DFT results

Calculations on Mn3Co3GaGe (P4mm) with PBEsol yield an E_f of -0.1 eV/atom.
With r2SCAN, we obtain for ScNiF5 (Cmcm) a calculated E_CBM − E_VBM over the mesh k-points only (may exceed the true Eg, taken as 0 if below 0.1 eV) of 2.77 eV.
With PBE, we obtain for alpha-Zr (P63/mmc) (strained +3.38% in shear between [0001] and [1-100]) an average nearest-neighbor distance ⟨dNN⟩ of 3.140 Å, a minimum first-shell distance around Zr of 3.140 Å and a maximum first-shell bond length around zirconium of 3.243 Å.
Calculations on CuScCl4 (P2/m) with PBE+D3(BJ) yield an E_f of -1.6 eV/atom.
With PBE, we obtain for BiSbTe3 (Cc) (at 1.5 GPa) a cell parameter a of 11.33 Å, a b-axis length of 7.936 Å, a length of lattice vector c of 7.758 Å, a mass per unit volume of 7.136 g/cm3, an average nearest-neighbor distance ⟨dNN⟩ of 2.944 Å and a minimum first-shell distance around Bi of 3.015 Å.
With PBE, we obtain for w-BN (P63mc) an εs of 7. When BN (phase not stated) is measured, the static permittivity is 7.1.
Calculations on CsLiNb2S6 (R32) with PBEsol yield an E_f of -0.9 eV/atom.
Calculations on Ga6SbBi5 (Cm) (-4.5% uniaxial strain along [010]) with rev-vdW-DF2 yield a density of states within about 0.4 eV of the Fermi energy of 0.112 states/eV per atom.